| Formula | System | Functional | Remark | Result |
|---|---|---|---|---|
| adsorbed HfCl4 on clean Cu2O(111) | associative (non-dissociative) adsorption at 0.81 nm⁻² | r2SCAN+rVV10 | partly dissociated, with a bond stretched by over 18%; the gap nearly closes, so it's sensitive to the cell and method; a bond of the surface opens | shortest bond from adsorbate Cl to surface Cu 2.14 Å; shortest bond from adsorbate Hf to surface O 1.88 Å; largest change in Hf-Cl bond length on adsorption 0.575 Å |
| WCl6 on unpassivated, bare Cu(111) | associative (non-dissociative) adsorption at 1.14 nm⁻² | vdW-DF2 | - | shortest bond from adsorbate Cl to surface Cu 2.48 Å |